Simulation summary

* single nickel atom on the (110) face of tungsten: RPBE (remark: the same calculation in r2SCAN+rVV10 missed its lab check on barriers) activation energy for adatom hopping along the easiest direction 0.440 eV